First-principles data

The reaction [C2H5O]* + Hf(MeCp)2Me(OMe) → Me* + [C2H5O]Hf(MeCp)2(OMe) (Hf(MeCp)2Me(OMe) = methoxo(methyl)bis(methylcyclopentadienyl)hafnium) at a full inhibitor layer of ethanol (bound by EtOH → C2H5O* + ½ H2; 4.7 per nm²) on pristine Cu(111) (1.48 nm² periodic slab model) was studied in r2SCAN+rVV10 (remark: an unconfirmed saddle), where its Bader charge of the reacting Cu atom at the transition state equals 0.25 e, its Bader charge of the reacting O atom at the transition state equals -1.17 e, its Bader charge of the reacting Hf atom at the transition state equals 2.34 e and its Bader charge of the reacting C atom at the transition state equals -0.40 e.